First-principles data

Task: estimate the r2SCAN meta-GGA result for the Σ27 (115)[1-10] symmetric tilt grain boundary in bcc Ta (remark: not checked against measurements; may depend on the cell's size).
Answer: work of separation per unit area 4.34 J/m²